Simulation summary

| formula | space group | case | theory | result |
|---|---|---|---|---|
| Al6AsP5 | R3 | - | DFT (PBEsol) | average volume per atom 20.9 Å³/atom |
| (110) Ti₂WRh surface | P4/mmm | 8.7 Å thick film | MVS | DOS within ~0.2 eV of EF 0.964 states/eV per atom |